With r²SCAN, we obtain for Al6 Co5 in Immm a bulk modulus B of 152 GPa.
Calculations on Au1 Hf1 Re1 Ti1 in P4/nmm with r²SCAN yield a bulk modulus B of 184 GPa.
With r²SCAN, we obtain for Mg1 Mn2 Ti4 in I4/mmm a bulk modulus B of 78 GPa.
Calculations on Cu3 Ga2 In3 P2 S6 in I-42m with r²SCAN+rVV10 yield a bulk modulus B of 79 GPa.
Calculations on Ag3 Sn2 Te5 in R-3m with r²SCAN+rVV10 yield a bulk modulus B of 60 GPa.
With r²SCAN, we obtain for Co4 Fe1 Ga3 in P4/mmm a bulk modulus B of 187 GPa.
Calculations on UNi2 in P63/mmc with r²SCAN yield a bulk modulus B of 147 GPa.
Calculations on B6 Mg3 O14 Zr1 in Cm with r²SCAN yield a bulk modulus B of 210 GPa.